Calculated properties

1. RuTi (space group Pm-3m), interstitial Cl, most stable site, Cl next to 2 Ru and 4 Ti: DFT-r2SCAN minimum Cl-Ru distance 2.10 Å, minimum Cl-Ti distance 2.28 Å, separation of the chlorine atom from the closest ideal Cl-neighboring ruthenium lattice site 1.53 Å